Computed values

DFT-r2SCAN predicts that a (110) slab of tetragonal SmOs₄B₄ (space group P4₂/n) (Sm termination above B) has an E_vac − EF of 2.47 eV.
DFT-r2SCAN gives a (100) slab of cubic ScNi₂Al (space group Fm3̄m) (half a layer of Ni termination above ScAl) an outward relaxation of surface Ni atoms relative to the slab center of -0.27 Å.